According to r2SCAN meta-GGA, Ni substituting for Al in B2 CoAl in Pm-3m (1 in 16) has a DOS within ~0.4 eV of E_F of 0.439 states/eV per atom.

According to DFT-LDA, the (100) surface of SrPd2Sb in Pnma (11.6 Å film) has a DOS within ~0.2 eV of E_F of 0.576 states/eV per atom.

At the HISS+SOC level, neutral interstitial O in ordered Sn0.5Ge2Si0.5N4 in #216 (supercell size: 28 atoms) shows a theoretical largest E_g near the Fermi energy of 3.188 eV and a theoretical energy separation between the highest filled and lowest empty states of 3.188 eV.

According to r2SCAN meta-GGA, a neutral C monovacancy in ZnCr2C in #194 (32-atom cell, chemical potentials of the pure elements) (remark: doubtful) has a defect formation energy of 0.08 eV.

At the r2SCAN meta-GGA level, a P dopant on a N site (site 1 of 6) in TaZr2Hf3N6 in #156 (4.17% P-doped) shows a DOS within ~0.4 eV of E_F of 0.279 states/eV per atom.

According to BEEF-vdW, ordered Cu2Sn0.5Ge0.5Te3 in #8 has a cell volume per atom of 29.5 Å^3/atom.

According to TM, a (100) surface slab of NbNaK2Se4 (thickness ≈ 12 Å, indices referred to the ordered cell) has an electron affinity χ of 3.92 eV.

According to DFT (PBEsol), a neutral Cr antisite on the W site in WTiCrN3 in #156 (24-atom cell, chemical potentials of the pure elements) has a defect formation energy of -0.30 eV.